DFT results

* LaY2In [I-4m2], neutral La vacancy, 36-atom cell: vdW-DF3-opt1 electronic DOS in a window of about ±0.4 eV centered on the Fermi energy 1.249 states/eV per atom
* orthorhombic La$_{2}$PdSi$_{3}$ [No. 69], neutral V$_{Pd}$ defect, 24-atom cell: hybrid DFT (HSE06) electronic DOS in a window of about ±0.4 eV centered on the Fermi energy 0.398 states/eV per atom
* monoclinic CuMnBiSe$_{3}$ [No. 11], (010) surface plane, 7.8 Å film: DFT-PBEsol (remark: not the ground state) EA 4.62 eV
* Ni3In [P63/mmc], Pd substituting for Ni, 1 in 18: DFT (r2SCAN) substitution energy E$_{sub}$ -0.33 eV
* trigonal ScMn$_{3}$Ni$_{8}$ [No. 156], Cu$_{Mn}$ defect (next to 3 Mn, 12 Ni and 1 Sc), 1 in 9: MACE-MPA-0 (machine-learned potential) substitution energy E$_{sub}$ 0.19 eV
* monoclinic KScTi$_{2}$O$_{6}$ [No. 15]: DFT-PBEsol formation energy per atom -3.01 eV per atom
* tetragonal ScHf$_{2}$Al$_{9}$ [No. 123], Pb$_{Al}$ defect (site 4 of 4), 1 in 36: MACE-MPA-0 (machine-learned potential) substitution energy E$_{sub}$ 1.57 eV
* Rh5NiIn6 [P2/m]: DFT (r2SCAN) unit-cell edge length a 4.593 Å, b-axis length 6.203 Å, unit-cell parameter c 7.064 Å, density 10.73 g/cc, nearest-neighbor distance averaged over all atoms 2.755 Å, β (conventional cell) 103.8 deg
* D024 TiPt3 [P63/mmc], Pd substituting for Pt (site 1 of 2), 1 in 24: DFT (r2SCAN) substitution energy E$_{sub}$ 0.19 eV
* hexagonal TaNiSi [No. 189], (10$\bar{1}$0) surface plane, 10.6 Å film: hybrid DFT (HSE06) workfunction 3.75 eV
* Ge2Si [Cm], Ga substituting for Si (site 2 of 4), 12.5% Ga: mBEEF calculated width of the largest electronic gap close to E$_{F}$ 0.534 eV, calculated gap between the highest occupied and lowest unoccupied levels 0.000 eV
* KMgCuS2 [P-1], P substituting for S, 1 in 12: DFT (r2SCAN) net μ$_{spin}$ per cell 1 Bohr magnetons, largest atomic spin magnetic moment 0.247 Bohr magnetons